Task: estimate the mBJ result for Y2ScInN4 (R3m, rhombohedral).
Answer: electron effective mass 0.50 m₀

Q: What does DFT (PBEsol) give for Pb2AsTaO6 (Amm2, orthorhombic)?
A: The electron effective mass is 0.42 m₀.

Task: estimate the DFT (PBE) result for Al2AsSb (R3m, rhombohedral).
Answer: electron effective mass 0.09 m₀

Task: estimate the DFT (PBEsol) result for BaPbZr2O6 (Pmm2, orthorhombic) (ε_[001] = -0.5%, uniaxial).
Answer: electron effective mass 0.62 m₀

Task: estimate the DFT (PBEsol) result for Ba3SnHf2O9 (P4/mmm, tetragonal).
Answer: electron effective mass 0.44 m₀

Task: estimate the DFT (PBE) result for ScAlN2 (P3m1, trigonal).
Answer: electron effective mass 0.30 m₀

Q: What does DFT (PBE) give for SnHf5N8 (R-3m, rhombohedral) ((0001) in-plane biaxial strain of -1%)?
A: The electron effective mass is 0.32 m₀.

Task: estimate the rev-vdW-DF2 result for Se5S (P1, triclinic).
Answer: electron effective mass 0.15 m₀

Task: estimate the TASK result for titanium orthosilicate (Cmmm, orthorhombic).
Answer: electron effective mass 1.02 m₀

Q: What does DFT (PBE) give for Ag5Cl3I2 (Immm, orthorhombic) ((001) in-plane biaxial strain of +2%)?
A: The electron effective mass is 0.21 m₀.

Task: estimate the DFT (PBEsol) result for YSc2GaN4 (R3m).
Answer: electron effective mass 0.32 m₀

Q: What does DFT (PBE) give for thortveitite-type lutetium pyrosilicate (in the In2Si2O7 lattice)?
A: The electron effective mass is 0.46 m₀.

Q: What does DFT (LDA) give for SrHfC3N6 (R3, rhombohedral) (remark: doubtful)?
A: The electron effective mass is 1.73 m₀.

Q: What does WC give for an ultrathin sheet of PbSnO2?
A: The electron effective mass is 0.80 m₀.

Task: estimate the DFT (PBE) result for CdSnO3 (R32).
Answer: electron effective mass 0.14 m₀

Q: What does DFT (PBEsol) give for RbTlSnF6 (P3m1, trigonal)?
A: The electron effective mass is 1.06 m₀.

Task: estimate the DFT (PBE) result for GeHf5N8 (I-4, tetragonal) ((001) in-plane biaxial strain of -2.25%).
Answer: electron effective mass 0.66 m₀

Q: What does DFT (PBEsol) give for α-BiBO?
A: The electron effective mass is 0.95 m₀.

Q: What does PBE+D3 give for In2SeS (P-6m2, hexagonal) ((0001) in-plane biaxial strain of -1.6%)?
A: The electron effective mass is 0.12 m₀.

Task: estimate the DFT (PBE) result for Ga8P5As3 (Pm, monoclinic).
Answer: electron effective mass 0.15 m₀

Task: estimate the DFT (LDA) result for indium(III) fluoride (Pm-3m, cubic) ((110) in-plane biaxial strain of -1%).
Answer: electron effective mass 0.41 m₀

Task: estimate the WC result for Sr2PbZrO6 (Fm-3m, cubic).
Answer: electron effective mass 0.36 m₀

Q: What does GFN1-xTB (tight binding) give for MgAg6Cl8 (Fm-3m)?
A: The electron effective mass is 0.69 m₀.

Q: What does WC give for Sc5BN6 (R32, rhombohedral)?
A: The electron effective mass is 1.01 m₀.

Task: estimate the PBE+D3(BJ) result for 2H-WSSe (+2% (0001) biaxial strain, out-of-plane dimension fixed).
Answer: electron effective mass 0.55 m₀

Q: What does DFT (r2SCAN) give for a sheet of PbSb2Te4?
A: The electron effective mass is 0.11 m₀.

Task: estimate the rev-vdW-DF2 result for CsPbFBr2 (P4/mmm, tetragonal) (ε_[110] = -1.5%, uniaxial).
Answer: electron effective mass 0.26 m₀

Q: What does DFT (r2SCAN) give for Sc3InGa2N6 (C2, monoclinic)?
A: The electron effective mass is 0.56 m₀.

Q: What does DFT (PBEsol) give for Pb2BiTaO6 (Amm2, orthorhombic) (under +1.12% shear between [001] and [100])?
A: The electron effective mass is 0.53 m₀.

Task: estimate the MS2 result for WMo3S4Te4 (Pm, monoclinic) (+3% (001) biaxial strain, out-of-plane dimension fixed).
Answer: electron effective mass 0.70 m₀

Task: estimate the DFT (LDA) result for an ultrathin sheet of W2S3Se (biaxial in-plane strain ε = +2%).
Answer: electron effective mass 0.26 m₀

Q: What does DFT (PBE) give for Ba2SrTi3O9 (P-3m1) (-1% uniaxial strain along [11-20])?
A: The electron effective mass is 0.59 m₀.